Simulation summary

gas-phase dissociation W(CO)4(NCMe) → W(CO)4 + MeCN, NCMe: acetonitrile | PBE0-D3(BJ)//ωB97X-D3(BJ) (remark: not checked against measurements) | bond dissociation energy at 0 K: 1.69 eV
amorphous In-Ga oxide (In:Ga = 2:1), O atom (bonded to 3 In and 1 Ga; 3.58 Å from the defect) at an O vacancy (charge +2; the missing O was bonded to 2 In and 2 Ga; nearest metals In at 1.8 Å, Ga at 2.1 Å, In at 2.2 Å, Ga at 2.6 Å and Ga at 3.4 Å) | r2SCAN meta-GGA (remark: such values missed their lab check; a learned potential made the glass; includes a lasting rearrangement of the glass) | quadrupole coupling C_Q of ¹⁷O: -1.72 MHz | field-gradient asymmetry η: 0.79
hydrolytic ring opening of the silicon nitride model cluster SiF₂NH(SiH₂NH)₂ at the Si–N bond of SiF₂-NH with H₃PO₄ assistance in aqueous solution, associative attack at 1 molar etchant, with 3 more water molecules included explicitly | ωB97M-V/SMD//B3LYP-D4 (remark: this method missed its lab check; ωB97M-V's Si-N barriers are far below those from measured etch rates) | Gibbs energy barrier at 25 °C (largest rise from the reactants or any minimum reached first): 76.5 kJ/mol | log10 of the Eyring rate per bond in s⁻¹ (25 °C, 1 mol/L of etchant): -0.6
non-polar orthorhombic (Pbcn) HfO2 with Mg on 3.12% of the cation sites and Mo on 3.12% of the cation sites, stress-free, one quasi-random Hf30MgMoO64 cell | r2SCAN meta-GGA (remark: not checked against measurements) | computed band gap (counting any defect levels): 2.54 eV
amorphous mixed oxide of indium, gallium and zinc in the atomic proportions 2:3:1, Ga atom (bonded to 5 O; 3.75 Å from the defect) at interstitial H (charge -1; as H on metal; nearest metals Zn at 1.7 Å, Ga at 2.0 Å, In at 2.2 Å, In at 2.3 Å and Zn at 2.9 Å) | HSE06 on r²SCAN geometries (remark: such values missed their lab check; a learned potential made the glass; usually not the lowest form at this charge) | quadrupole coupling C_Q of ⁷¹Ga: 11.1 MHz
interfacial Sn at coincident Ru(0001)/TaN(0001) (WC type, Ta-terminated), 1 solute per 1.01 nm², 16:13 surface unit cell match, twist angle 13.9°, TaN strain 2.2% and 2.2% | RPBE (remark: not checked against measurements; an idealized interface, with no sites tried inside the TaN) | segregation energy from a substitutional site in bulk Ru (negative if bound) (most stable site): -0.42 eV
VN (space group P6̄m2), vacancy-mediated migration of Ir, replacing vanadium, with a vanadium-site vacancy as its partner | r2SCAN meta-GGA | Bader charge of Ir (at the transition state): 0.69 e | magnetic moment of Ir (at the transition state): 0.03 μB | relaxation volume (at the transition state): 6.5 Å³ | shortest Ir-N distance (at the transition state): 2.02 Å | shortest Ir-V distance (at the transition state): 2.62 Å
rutile (TiO₂), O vacancy, overall spin moment 0 μB when the defect charge is +2, 1 μB when it is +1 | HISS (remark: depends on the cell's size) | mass-weighted displacement ΔQ between the charge states (+2/+1): 1.80 amu^½ Å | largest displacement of an atom between the charge states (+2/+1): 0.12 Å